DFT results

formula & space group & functional & result \\
\hline
Pd$_{4}$InSb$_{3}$ & No. 44 & DFT (r2SCAN) & shortest Pd–Sb bond length 2.69 Å; shortest Pd–In bond length 2.77 Å \\
TlBeGaBr$_{4}$ & No. 11 & r2SCAN+rVV10 & electron effective mass m$_{e}$* along the b direction 0.48 m₀; electron m* at 6° relative to [10−1] 0.50 m₀; conduction-band effective mass 22° off the bc-plane normal 0.81 m₀ \\